Simulation summary

| Crystal | Space group | Method | Remark | Energy of mixing from Ru and Fe in the Fm-3m structure [meV/atom] |
|---|---|---|---|---|
| FeRu | P4/mmm | DFT (PBE) | doubtful | 38.39 |
| Fe₃Ru | Pm3̄m | revPBE | doubtful: it includes the strain energy of another functional's geometry | 19.98 |